compound; system; method; remark; result
SiH2I2 adsorbed on bare InP(110); coverage 0.68 per nm², reacted: split into SiH2I (on In and P) and I (on In), 1 I-Si bond opened; RPBE-D3//r²SCAN+rVV10; "the same calculation in r2SCAN+rVV10 missed its lab check; other products may be lower"; reactive adsorption energy from the gas (negative if exothermic) -1.82 eV
NO adsorption on Si(100)-2×1 with a single F on each atom of every dimer; coverage 0.85 per nm², reacted: its N on 2 Si, its O on 1 Si, inserted into a surface bond, and in the surface 2 Si-Si bonds opened; rev-vdW-DF2//r²SCAN+rVV10; "not checked against measurements; other products may be lower"; reactive adsorption energy from the gas (negative if exothermic) -1.90 eV
atomic O adsorbed on α-cristobalite SiO2(101) with 4.9 OCH3 per nm²; coverage 0.61 per nm², reacted: OH (with H from the surface, on C); RPBE-D3//r²SCAN+rVV10; not checked against measurements; "reactive adsorption energy from the gas (negative if exothermic) -4.73 eV; reactive adsorption energy (against half a free O2 molecule) -1.83 eV"
SiMe2(NMe2)2 adsorbed on bare Si0.5Ge0.5(100), with buckled dimers (p(2×2)); coverage 0.82 per nm², reacted: split into SiC4H12N (on Ge and Si) and C2H6N (on Si), 1 Si-N bond opened; RPBE-D3//r²SCAN+rVV10; "the same calculation in r2SCAN+rVV10 missed its lab check; one random arrangement of the alloy; other products may be lower"; reactive adsorption energy from the gas (negative if exothermic) -1.98 eV
HF adsorbate on a clean RuAl(110) substrate; coverage 1.00 per nm², reacted: split into F (on Al and Ru) and H (on Ru), 1 F-H bond opened; r²SCAN+rVV10; "this method missed its lab check; other products may be lower"; reactive adsorption energy from the gas (negative if exothermic) -1.82 eV
atomic O adsorbed on 4H-SiC(0001), with one OH on each top Si atom; coverage 1.02 per nm², reacted: O2H (with OH from the surface, on Si); rev-vdW-DF2//r²SCAN+rVV10; "not checked against measurements; an idealized termination; other products may be lower"; reactive adsorption energy from the gas (negative if exothermic) -1.89 eV
acetylacetone (enol) adsorbed on hydroxylated monoclinic HfO2(-111), with 2.3 terminal OH, 2.3 bridging OH and 2.3 H2O per nm²; coverage 0.76 per nm², reacted: split into C5H7O2 (on Hf) and H (on O), 1 O-H bond opened; HSE06-D3//r²SCAN+rVV10; "not checked against measurements; other products may be lower"; reactive adsorption energy from the gas (negative if exothermic) -1.52 eV
NF₃ adsorption on hydroxylated hexagonal La₂O₃(0001), OH coverage 10.0 nm⁻²; coverage 0.83 per nm², reacted: split into NF2 (unbound) and F (on La), 1 F-N bond opened; rev-vdW-DF2//r²SCAN+rVV10; "not checked against measurements; one of several forms of this termination; the surface is metastable, as it has a lower form; other products may be lower"; reactive adsorption energy from the gas (negative if exothermic) -0.46 eV
BCl₃ adsorbate on a fluorinated wurtzite-type ZnO(10-10) slab, 11.9 F atoms/nm²; coverage 0.75 per nm², reacted: split into BCl2 (on O) and Cl (on Zn), 1 B-Cl bond opened; rev-vdW-DF2//r²SCAN+rVV10; "not checked against measurements; the surface is metastable, as it has a lower form; other products may be lower"; reactive adsorption energy from the gas (negative if exothermic) -1.46 eV
F₂ adsorbed on the bare (0001) facet of Ru; coverage 0.99 per nm², reacted: split into 2 × F (on Ru), 1 F-F bond opened; RPBE; the same calculation in r2SCAN+rVV10 missed its lab check; reactive adsorption energy from the gas (negative if exothermic) -5.59 eV
AlCl3 adsorbed on bare bixbyite Y2O3(111); coverage 0.52 per nm², reacted: split into AlCl2 (on O and Y) and Cl (on Y), 1 Al-Cl bond opened; HSE06-D3//r²SCAN+rVV10; "not checked against measurements; counts from the monomer, though the vapour can be largely dimers; other products may be lower"; reactive adsorption energy from the gas (negative if exothermic) -4.76 eV
Si2Cl6 adsorbed on bare β-Ga2O3(010); coverage 0.73 per nm², reacted: split into Si2Cl4 (on O) and 2 × Cl (on Ga), 2 Si-Cl bonds opened; RPBE-D3//r²SCAN+rVV10; "not checked against measurements; the surface is metastable, as it has a lower form; other products may be lower"; reactive adsorption energy from the gas (negative if exothermic) -4.54 eV
ZrCp(NMe2)3 adsorbed on bare C54-TiSi2(001); coverage 0.64 per nm², reacted: split into ZrC9H17N2 (on Si and Ti) and C2H6N (on Ti), 1 Zr-N bond opened; r²SCAN+rVV10; "not checked against measurements; the thin slab distorts; the surface is metastable, as it has a lower form; other products may be lower"; reactive adsorption energy from the gas (negative if exothermic) -2.72 eV
CF2 adsorbed on bare TiN(111), ending in Ti; coverage 1.08 per nm², reacted: split into CF (on Ti) and F (on Ti), 1 C-F bond opened; rev-vdW-DF2; "the same calculation in r2SCAN+rVV10 missed its lab check; other products may be lower"; reactive adsorption energy from the gas (negative if exothermic) -6.35 eV
ZnEt2 adsorbed on fluorinated bixbyite In2O3(111), with 3.4 bridging F per nm²; coverage 0.56 per nm², reacted: split into ZnC2H5 (on F and O) and C2H5 (on O), 1 Zn-C bond opened; RPBE-D3//r²SCAN+rVV10; "not checked against measurements; electrons probably enter the slab's conduction band, so it's sensitive to the cell and method; other products may be lower"; reactive adsorption energy from the gas (negative if exothermic) -1.45 eV
HF adsorbed at the bare (1-102) face of α-Al₂O₃; coverage 0.82 per nm², reacted: split into F (on Al) and H (on O), 1 F-H bond opened; ωB97M-V//r²SCAN+rVV10; not checked against measurements; reactive adsorption energy from the gas (negative if exothermic) -2.20 eV